| crystal | space group | functional | max. eigenvalue of the ωp tensor [eV] | ρλ figure of merit [10⁻¹⁶ Ω m²] | best-axis ρλ product [10⁻¹⁶ Ω m²] | resistivity scaling figure of merit ρ0 × λ (worst axis) [10⁻¹⁶ Ω m²] |
|---|---|---|---|---|---|---|
| 1T-SiTe2 | P-3m1 | r2SCAN+D4 | 3.98 | 23.7 | 17.1 | 103.2 |